Calculated properties

CoAuSn8 (C222) by DFT (r2SCAN) -> density of states within about 0.2 eV of the Fermi energy 0.363 states/eV per atom
GeZnO$_2$ (P3m1), cell parameters taken from CdZnO$_2$ by DFT (PBE) -> mean NN distance 2.054 Å, average of the 4 shortest interatomic distances from the Ge site 2.220 Å
PbGeSi$_4$ (Imm2) by DFT (PBEsol) -> ΔH$_f$ 0.22 eV/atom
NbMoSe$_4$ (P$\bar{6}$m2), -2.4% biaxial strain parallel to (0001) by DFT (LDA) -> density of states within about 0.2 eV of the Fermi energy 0.499 states/eV per atom
CoNi$_3$Si$_8$ (Cmmm), -3% uniaxial deformation along [001] by MACE-MPA-0 (machine-learned potential) -> volume 13.2 A^3/atom
LiCu$_3$Ru$_2$S$_6$ (C2/m) by rev-vdW-DF2 -> ΔH$_f$ -0.38 eV/atom
V$_6$PN$_2$ (P$\bar{3}$1m) by MACE-MPA-0 (machine-learned potential) -> volume 11.8 A^3/atom
PtAgCuAl (Pmmm), +1.6% uniaxial strain along [010] by SevenNet-l3i5 (machine-learned potential) -> elastic strain energy 0.895 meV per atom, uniaxial tensile stress (negative in compression) 1.234 GPa
Y$_8$Co$_5$C$_{12}$ (C2/m) by DFT (PBE) -> net spin moment 0.00 μB/atom
CuAu-ordered GaAs$_{0.5}$Sb$_{0.5}$ (P$\bar{4}$m2) by r2SCAN+D3(BJ) -> elastic stiffness coefficient c$_{33}$ 112.4 GPa, elastic stiffness coefficient c$_{44}$ 46.68 GPa, polycrystalline Poisson's ratio ν (Hill average) 0.242, H$_V$ (empirical estimate) 6.052 GPa, isotropic aggregate V$_P$ 4.625 km s⁻¹, transverse elastic wave velocity in the polycrystal 2.699 km s⁻¹
TiGeC$_2$ (P3m1) by DFT (PBEsol) -> mass density 4.803 g/cm^3, mean NN distance 1.999 Å, lattice parameter a 3.316 Å, cell parameter along the c axis 5.247 Å, average of the 4 shortest interatomic distances from the Ge site 2.002 Å
Ag$_2$PbGeS$_4$ (Fmm2) by DFT (PBEsol) -> volume 23.2 A^3/atom